DFT results

random zinc-blende Ga0.25Al0.75P alloy | r²SCAN | mean Bader charge of Al: 2.21 e | mean Bader charge of Ga: 0.93 e | mean Bader charge of P: -1.89 e
layered hexagonal (held flat) AlN with Ca on 8.33% of the cation sites and Si on 8.33% of the cation sites, clamped to the wurtzite phase's (0001) plane at -2% biaxial strain, one quasi-random Al40Ca4Si4N48 cell | r2SCAN+rVV10 | mean Bader charge of Al: 2.52 e | mean Bader charge of Ca: 1.33 e | mean Bader charge of Si: 3.17 e | mean Bader charge of N: -2.47 e